Computed values

Task: estimate the SevenNet-0 (machine-learned potential) result for the neutral gallium vacancy (site 2 of 3) in HfFe6Ga6 in #71 (pure-element reservoirs, 26-atom supercell).
Answer: formation energy 1.76 eV